ordered Hf₀.₅Zr₀.₅O₂ (P-1), Pt(Zr) center, ordered alloy, at the chemical-potential limit that minimizes the defect formation energy, μ_Pt = 0 eV and μ_Zr = -9.04 eV referenced to the elements
functional: r2SCAN with HSE06 band edges
remark: a lower state may be missing; not checked against measurements
ΔE_f(q = +2) with the Fermi energy at the VBM: 0.15 eV

hexagonal lanthanum oxide (P-3m1), Cu(La) center, under the most favourable growth conditions for the dopant, Δμ_Cu = -0.62 eV and Δμ_La = -7.53 eV relative to the elemental phases
functional: r2SCAN with HSE06 band edges
remark: not converged with the cell's size; not checked against measurements
ΔE_f(q = +4) with the Fermi energy at the VBM: -1.67 eV

orthorhombic ordered Mg₀.₅Zn₀.₅O (Pmc2₁), Zr(Mg) center, ordered alloy, at the chemical-potential limit that minimizes the defect formation energy, μ_Zr = -4.68 eV and μ_Mg = -2.66 eV referenced to the elements
functional: r2SCAN with HSE06 band edges
remark: the host itself is unstable; the chemical potentials are unsure; an unsure finite-size correction; not checked against measurements
ΔE_f(q = +2) with the Fermi energy at the VBM: -4.47 eV
defect formation energy with E_F halfway between the VBM and CBM: -0.60 eV

α-gallium oxide, Arᵢ center, growth conditions chosen to minimise the dopant's formation energy, Ar chemical potential 0 eV referenced to the element
functional: r2SCAN with HSE06 band edges
remark: a lower state may be missing; an unsure finite-size correction; not checked against measurements
ΔE_f(q = +3) with the Fermi energy at the VBM: 3.53 eV

rhombohedral barium titanate, Fe(Ti) center, under the most favourable growth conditions for the dopant, Δμ_Fe = -3.17 eV and Δμ_Ti = -8.9 eV relative to the elemental phases
functional: r2SCAN with HSE06 band edges
remark: not checked against measurements
ΔE_f(q = +2) with the Fermi energy at the VBM: -1.39 eV
ΔE_f(q = +1) with the Fermi energy at the VBM: -0.58 eV
ΔE_f(q = 0) with the Fermi energy at the VBM: 0.81 eV
ΔE_f(q = -1) with the Fermi energy at the VBM: 2.16 eV
ΔE_f(q = -2) with the Fermi energy at the VBM: 5.06 eV
defect formation energy with E_F halfway between the VBM and CBM: 0.18 eV

B1 lead selenide, C(Se) center, under the most favourable growth conditions for the dopant, Δμ_C = 0 eV and Δμ_Se = -1.33 eV relative to the elemental phases
functional: r2SCAN+rVV10 with HSE06 band edges
remark: not checked against measurements
ΔE_f(q = -2) with the Fermi energy at the VBM: 4.86 eV
defect formation energy with E_F halfway between the VBM and CBM: 4.14 eV

triclinic ordered GeSe₀.₂₅S₀.₇₅ (P-1), Ta(Ge) center, ordered alloy, 2i site, 3 S neighbors at 2.44 Å on average, most favorable growth conditions for the defect, Δμ_Ta = -2.44 eV, Δμ_Ge = 0 eV relative to the elements
functional: r2SCAN+rVV10 with HSE06 band edges
remark: not checked against measurements
ΔE_f(q = +3) with the Fermi energy at the VBM: 1.81 eV
ΔE_f(q = +2) with the Fermi energy at the VBM: 1.91 eV
ΔE_f(q = +1) with the Fermi energy at the VBM: 2.30 eV
ΔE_f(q = 0) with the Fermi energy at the VBM: 3.00 eV
ΔE_f(q = -1) with the Fermi energy at the VBM: 4.03 eV
ΔE_f(q = -2) with the Fermi energy at the VBM: 5.38 eV

rutile titanium dioxide, Ca(Ti) center, under the most favourable growth conditions for the dopant, Δμ_Ca = -6.27 eV and Δμ_Ti = -7.76 eV relative to the elemental phases
functional: r2SCAN with HSE06 band edges
remark: not checked against measurements
ΔE_f(q = 0) with the Fermi energy at the VBM: 4.20 eV

zircon-type ZrSiO₄, Zn(Si) center, under the most favourable growth conditions for the dopant, Δμ_Zn = -2.18 eV and Δμ_Si = -7.11 eV relative to the elemental phases
functional: r2SCAN with HSE06 band edges
remark: not checked against measurements
ΔE_f(q = -2) with the Fermi energy at the VBM: 7.87 eV
defect formation energy with E_F halfway between the VBM and CBM: 1.42 eV

tetragonal ordered Ga₀.₅Al₀.₅Sb (P-4m2), Ag(Al) center, ordered alloy, at the chemical-potential limit that minimizes the defect formation energy, μ_Ag = 0 eV and μ_Al = -0.48 eV referenced to the elements
functional: r2SCAN+rVV10 with HSE06 band edges
remark: not checked against measurements
ΔE_f(q = -1) with the Fermi energy at the VBM: 2.04 eV
ΔE_f(q = -2) with the Fermi energy at the VBM: 2.50 eV
defect formation energy with E_F halfway between the VBM and CBM: 1.41 eV

cubic ordered Mg₀.₂₅Zn₀.₇₅Se (P-43m), K(Mg) center, ordered alloy, at the chemical-potential limit that minimizes the defect formation energy, μ_K = -2.18 eV and μ_Mg = -2.81 eV referenced to the elements
functional: r2SCAN with HSE06 band edges
remark: not converged with the cell's size; not checked against measurements
ΔE_f(q = +1) with the Fermi energy at the VBM: 1.99 eV
ΔE_f(q = -1) with the Fermi energy at the VBM: 3.20 eV
defect formation energy with E_F halfway between the VBM and CBM: 1.88 eV

orthorhombic tantalum(V) nitride, P(N) center, 8f Wyckoff site, 4 Ta neighbours at a mean 2.12 Å, Δμ_P = -0.37 eV, Δμ_N = -1.02 eV
functional: r2SCAN with HSE06 band edges
remark: not checked against measurements
ΔE_f(q = +2) with the Fermi energy at the VBM: -0.14 eV

tetragonal zirconia (P4₂/nmc), Gd(Zr) center, under the most favourable growth conditions for the dopant, Δμ_Gd = -7.97 eV and Δμ_Zr = -8.96 eV relative to the elemental phases
functional: r2SCAN with HSE06 band edges
remark: the guest's 4f shell is frozen; not checked against measurements
ΔE_f(q = +1) with the Fermi energy at the VBM: 0.13 eV

monoclinic YAl₃N₄ (Cm), Mn(Al) center, ordered alloy, lattice site 2a, coordination shell N ×4 at avg. 1.95 Å, best-case growth for forming this defect, Δμ(Mn) = -0.43 eV, Δμ(Al) = -2.23 eV w.r.t. the pure elements
functional: r2SCAN with HSE06 band edges
remark: the host itself is unstable; the chemical potentials are unsure; not checked against measurements
ΔE_f(q = +3) with the Fermi energy at the VBM: -2.46 eV
ΔE_f(q = +2) with the Fermi energy at the VBM: -1.56 eV
ΔE_f(q = +1) with the Fermi energy at the VBM: -0.80 eV
ΔE_f(q = 0) with the Fermi energy at the VBM: 0.52 eV
ΔE_f(q = -1) with the Fermi energy at the VBM: 2.60 eV
ΔE_f(q = -2) with the Fermi energy at the VBM: 7.08 eV

cubic ordered AlSb₀.₇₅As₀.₂₅ (P-43m), O(Sb) center, ordered alloy, at the chemical-potential limit that minimizes the defect formation energy, μ_O = -5.61 eV and μ_Sb = -0.48 eV referenced to the elements
functional: r2SCAN+rVV10 with HSE06 band edges
remark: the defect may not keep this charge in a larger cell; not checked against measurements
ΔE_f(q = -2) with the Fermi energy at the VBM: 6.08 eV

monoclinic ordered Sc₀.₁₂₅Al₀.₈₇₅N (Cm), Pᵢ center, ordered alloy, at the chemical-potential limit that minimizes the defect formation energy, μ_P = -0.12 eV referenced to the element
functional: r2SCAN with HSE06 band edges
remark: a lower state may be missing; not converged with the cell's size; the host itself is unstable; the chemical potentials are unsure; not checked against measurements
ΔE_f(q = -1) with the Fermi energy at the VBM: 9.29 eV